Calculated properties

vdW-DF-cx run on Cs5Na3Te8 (Cm, no. 8) (remark: doubtful: it includes the strain energy of another functional's geometry) finished: NaTe–CsTe mixing energy (Pbam endmembers as reference) = 29.87 meV/atom
SG4 run on Cs3Na5Te8 (Cm, no. 8) (remark: doubtful: the cell and its end members may not have kept one structure) finished: NaTe–CsTe mixing energy (Pbam endmembers as reference) = 34.53 meV/atom